Simulation summary

Compound & Space group & Theory & Result \\
\hline
cubic double perovskite CrAgCs2Br6 & - & HSE & computed band gap E_g 2.06 eV \\
NH6O2F & Pnma, No. 62 & r2SCAN+rVV10 & F 2p orbital occupancy per atom 5.7; centroid of the occupied F 2p PDOS (E_VBM = 0) -2.82 eV \\